Computed values

[hybrid DFT (HSE06)] 3C-CSi [No. 216], H at an interstitial site complexed with a missing C atom, 3C polytype, charge 0, spin 1/2, about C2v symmetry, nucleus: C with 4 Si at 1.88 to 1.89 Å, 4.7 Å from the atom with the most spin, mean of 2 alike: principal ¹³C hyperfine value (smallest in size) = 6.69 MHz, principal ¹³C hyperfine value (middle in size) = 6.73 MHz, principal ¹³C hyperfine value (largest in size) = 10.4 MHz, core-polarization part of the isotropic ¹³C hyperfine coupling = -1.18 MHz